Crystal  Case  Functional  Remark  Result
baddeleyite-type hafnium(IV) oxide  Mn dopant on a Hf site, charge +2, spin 5/2, about C1 symmetry  r²SCAN on HSE06 geometries  -  total spin population on the Hf atoms -0.04 electrons; total spin population on the Mn atoms 2.82 electrons; total spin population on the O atoms 2.22 electrons
rutile tin(IV) oxide  C dopant on an O site, charge -1, spin 1/2, about C2v symmetry, nucleus: Sn with 6 O at 1.99 to 2.08 Å, 4.72 Å from the atom with the most spin  HSE06  the isotropic part lacks core polarization  a_iso(¹¹⁹Sn) 38.8 MHz; axial component b of the tin-119 hyperfine tensor (A∥ = A_iso + 2b) 0.74 MHz